[r²SCAN] Mn2W7 (P-3m1, no. 164): electronic density of states near the Fermi level (within about 0.2 eV) = 0.782 states/eV per atom, spin polarization P close to the Fermi level = 50.56 %, largest on-site spin moment = 2.916 μ_B
[r²SCAN] In5SbAs4 (I4/mmm), at 1 GPa: electronic density of states near the Fermi level (within about 0.2 eV) = 0.500 states/eV per atom
[HSE] MnPt4CoNi3 (Imm2, no. 44): electronic density of states near the Fermi level (within about 0.2 eV) = 0.418 states/eV per atom, spin polarization P close to the Fermi level = -10.67 %, largest on-site spin moment = 4.093 μ_B
[rVV10] NbMoS4 (R3m), +3% shear strain between [11-20] and [1-100]: electronic density of states near the Fermi level (within about 0.2 eV) = 0.475 states/eV per atom, energy relative to the unstrained structure = 3.345 meV/atom, tangential stress = 1.882 GPa